4H-SiC [P63mc], interstitial C next to interstitial F, 4H polytype, charge -2, spin 1/2, about Cs symmetry, nucleus: C with 1 C at 1.45 Å and 3 Si at 1.80 to 1.93 Å, part of the defect and with the most spin, mean of 2 alike by DD-PBE0 on HSE06 geometries → isotropic ¹³C hyperfine coupling a 22.9 MHz, axial ¹³C hyperfine coupling b (A∥ = a + 2b) 28.0 MHz, net spin on the atom (in its Voronoi cell) 0.278 electrons